Task: estimate the r2SCAN+SOC result for Rh3Ga in P63/mmc.
Answer: formation energy -0.32 eV/atom